{"formula": "C16H10ZnN4S4", "sg": "C2, no. 5", "case": "-1% biaxial strain in the (010) plane", "xc": "rVV10", "remark": "doubtful", "electron effective mass [m_0]": 2.24}
{"formula": "In4CO4", "sg": "Cmc2_1, no. 36", "xc": "TPSS", "electron effective mass [m_0]": 0.16}
{"formula": "AgSc5Se8", "sg": "I-4, no. 82", "xc": "BEEF-vdW", "electron effective mass [m_0]": 1.00}
{"formula": "InB2N3", "sg": "P6_3/m, no. 176", "case": "at 1 GPa", "xc": "DFT-r2SCAN", "electron effective mass [m_0]": 0.30}
{"formula": "ordered AlAs0.8Sb0.2", "sg": "I-4, no. 82", "case": "+2.25% uniaxial strain along [001], other dimensions held", "xc": "vdW-DF2", "electron effective mass [m_0]": 0.06}
{"formula": "Zn2BeSe2Te", "sg": "P3m1, no. 156", "xc": "DFT-PBEsol", "electron effective mass [m_0]": 0.12}
{"formula": "layered lithium chromium oxide", "case": "+0.8% uniaxial strain along [0001]", "xc": "DFT-r2SCAN", "remark": "not the ground state", "electron effective mass [m_0]": 1.18}
{"formula": "NaBrF", "sg": "I4/mmm, no. 139", "xc": "DFT-PBEsol", "electron effective mass [m_0]": 0.66}
{"formula": "orthoenstatite-type magnesium metagermanate", "case": "-0.75% biaxial strain in the (001) plane", "xc": "r²SCAN+D3(BJ)-ATM", "electron effective mass [m_0]": 0.39}
{"formula": "SnBa3O4", "sg": "Pmm2, no. 25", "xc": "DFT-PBEsol", "electron effective mass [m_0]": 0.48}
{"formula": "Cd4MgHgBe2Te8", "sg": "Imm2", "case": "+2.4% shear strain between [001] and [010]", "xc": "DFT-r2SCAN", "electron effective mass [m_0]": 0.13}
{"formula": "Zn3Cd2MgS6", "sg": "P3m1, no. 156", "case": "+1% biaxial strain in the (11-20) plane", "xc": "DFT-HSE06", "electron effective mass [m_0]": 0.20}